First-principles data

SevenNet-0 (machine-learned potential) gives CsTaOBr2Cl2 (C2) a volume per atom of 30.9 Å³/atom.
DFT (r2SCAN) predicts that B₂PAs (P4̄m2) (external pressure of 4 GPa) has a volume per atom of 12.3 Å³/atom.
DFT (PBEsol) gives Ag₂Sr₂PSb (Amm2) a volume per atom of 25.1 Å³/atom.
DFT (PBEsol) predicts that TiNbN (P4/nmm) has a volume per atom of 12.5 Å³/atom.